Within r2SCAN, an O atom (bonded to 3 Ga; 3.27 Å from the defect) at interstitial H (charge +1; as a hydroxyl; nearest metals Ga at 2.3 Å, Zn at 2.3 Å, Ga at 2.6 Å, Ga at 2.7 Å and Ga at 2.8 Å) in amorphous Ga-Zn-O with Ga:Zn = 5:1 (remark: not checked against measurements; a learned potential made the glass; includes a lasting rearrangement of the glass; without the cell's charged background, about 0.2 eV higher per unit of positive charge; with the core hole its sign may differ) is found to have an O 1s binding energy shift in the initial-state approximation, relative to the O mean in the pristine film of -0.16 eV and an initial-state oxygen 1s core-electron binding energy minus that of the same atom without the defect of 0.04 eV. Within PBEsol, the band of the rock of NH2 bonded to Hf (one mode per cell) at the reacting site after the step N-HfCl2(NH2)* + NH3 → N-HfCl(NH2)2* + HCl (earlier: HfCl4 binds at N-H and loses Cl as HCl, then NH3 replaces the grafted group's Cl with NH2, releasing HCl) on β-Si3N4(0001) with 6.0 NH2 and 6.0 NH per nm² (1.5 nm² cell) (remark: such values missed their lab check in r2SCAN+rVV10; the product may have lower forms; less sure, as it couples to atoms that were held) is found to have a harmonic vibrational frequency of 632 cm^-1. the gas-phase dipolar dissociation e⁻ + Cr(CO)<sub>5</sub>(N<sub>2</sub>) → Cr(CO)<sub>4</sub>(N<sub>2</sub>)⁻ + CO⁺ + e⁻ was studied in r²SCAN-D4//ωB97X-D3(BJ) (remark: not checked against measurements), where its thermochemical threshold E<sub>th</sub>(0 K) equals 13.37 eV. Within RPBE on r²SCAN geometries, dissolved Pt in vanadium(III) nitride (VN) (P-6m2) (chemical-potential range limited by precipitation of the pure elements or by vacancies forming spontaneously, without other compounds as competing phases) (remark: not checked against measurements) is found to have a V-rich equilibrium activation enthalpy of interstitial diffusion, with its most stable site as the zero of energy of 8.29 eV and a N-rich equilibrium activation enthalpy of interstitial diffusion, with its most stable site as the zero of energy of 10.24 eV. Ta(NMe2)5 adsorbed on bare wurtzite ZnO(10-10) (adsorbed without dissociation, 0.54/nm²) was studied in r²SCAN+rVV10, where its E<sub>def</sub>(surface) equals 1.26 eV, its distortion energy of the adsorbate, E<sub>dist</sub>,ads equals 2.78 eV, its interaction energy (E<sub>int</sub>) of the distorted fragments, adsorbate and surface equals -6.56 eV and its ΔE<sub>c</sub>,nl on adsorption (nonlocal dispersion term) equals -1.13 eV. The complex formed by a vanadium atom occupying a silicon lattice site and a magnesium atom occupying a silicon lattice site in 4H-carborundum (4H polytype, charge 0, spin 1/2, on the hexagonal site of Si and the quasi-cubic site of Si, about C1 symmetry, nucleus: Si with 4 C at 1.85 to 1.89 Å, 1.85 Å from the atom with the most spin, the lower in isotropic coupling's size of 2 such) was studied in DD-PBE0 on HSE06 geometries (remark: the isotropic part lacks core polarization), where its A<sub>iso</sub>(²⁹Si) equals 21.0 MHz and its silicon-29 dipolar hyperfine coupling constant (A∥ − A<sub>iso</sub>)/2 equals 0.30 MHz. Within r2SCAN, a Ga atom (bonded to 5 O; 3.73 Å from the defect) at interstitial H (charge -1; as H on metal; nearest metals Zn at 1.6 Å, Ga at 2.9 Å, Zn at 3.0 Å, Zn at 3.2 Å and Ga at 3.4 Å) in amorphous Ga-Zn oxide (Ga:Zn = 1:2) (remark: such values missed their lab check; a learned potential made the glass; usually not the lowest form at this charge) is found to have a quadrupole interaction constant C_Q of the ⁷¹Ga nucleus of 20.2 MHz and an asymmetry parameter of the nuclear quadrupole interaction of 0.63. Within RPBE on r²SCAN geometries, niobium diffusion by exchange with a vacancy in ruthenium monoaluminide (RuAl) (Pm-3m) (from substitutional Nb on the Ru sublattice plus an Ru vacancy, the most stable pair having Nb on an Al site) (remark: the same calculation in r2SCAN missed its lab check; an upper bound) is found to have an E<sub>a</sub> for diffusion at constant c<sub>v</sub> of 2.04 eV. Within RPBE, a regular Si-O bond near the interface of SiO<sub>2</sub> on Si<sub>0.75</sub>Ge<sub>0.25</sub>(001) strained to Si (0.8 Å into the amorphous SiO2 from interface 1, total charge 0, reaction: Si-O + NH3 → Si-NH2 + H-O) (remark: one path at one site in one model; may include a change elsewhere in the stack; not checked against measurements) is found to have an energy of the initial state with respect to the neutral site plus free NH<sub>3</sub> of 1.06 eV, an apparent reaction barrier measured from the isolated neutral site and gaseous NH<sub>3</sub> of 3.29 eV and an E<sub>FS</sub> − E(site⁰) − E(NH<sub>3</sub>, gas) of 2.97 eV. V_Si near the Si<sub>2</sub>N<sub>2</sub>O/Si(001) interface (9.0 Å on the Si side of interface 2, site bonded to 4 Si atoms) was studied in TASK (remark: one site in one model; one charge is only metastable; a nearby site is lower; a lower state of another sort isn't counted; a broken-symmetry spin state; the same calculation in HSE06 missed its lab check), where its Fermi energy relative to the Si VBM at which charge states +1 and 0 are equally stable equals -0.14 eV. Within RPBE on r²SCAN geometries, Ta<sub>Hf</sub> in hafnium diboride (HfB<sub>2</sub>) (P6/mmm) (chemical-potential range limited by precipitation of the pure elements or by vacancies forming spontaneously, without other compounds as competing phases) (remark: not checked against measurements; may not be converged with the cell's size) is found to have a defect formation energy of dissolved Ta, Hf-rich chemical potentials, bulk Ta reference of 0.89 eV and a defect formation energy of dissolved Ta, B-rich chemical potentials, bulk Ta reference of -2.04 eV. The Sr<sub>La</sub>–N<sub>O</sub> center in rhombohedral lanthanum aluminium oxide (R-3c) (charge +2, C1 symmetry, local vibrational mode: the 3rd highest of 3 found about its light atoms) was studied in HSE06 at r²SCAN's lattice (remark: its lab check passed, but had no case like this; may lie within the host's longitudinal optical band), where its harmonic frequency equals 811 cm^-1.